Simulation summary

Calculations on Nb<sub>6</sub>WAl (No. 200) with DFT-HSE06 yield a density of states N(E) averaged over approximately E<sub>F</sub> ± 0.4 eV of 0.625 states/eV per atom.
Calculations on Zr<sub>5</sub>Sb<sub>3</sub>Se (No. 193) with rev-vdW-DF2 yield a density of states N(E) averaged over approximately E<sub>F</sub> ± 0.4 eV of 0.590 states/eV per atom.
With DFT-r2SCAN, we obtain for CrTi3TaC5 (R3m) a density of states N(E) averaged over approximately E<sub>F</sub> ± 0.4 eV of 0.294 states/eV per atom, a spin polarization near E<sub>F</sub> of 35.98 % and a maximum site-projected spin moment of 2.164 μB.
With DFT-r2SCAN, we obtain for a substitutional Zn impurity at the Sn site in Zr<sub>5</sub>SnGe<sub>2</sub> (No. 69) (1 out of 4) a density of states N(E) averaged over approximately E<sub>F</sub> ± 0.4 eV of 0.930 states/eV per atom.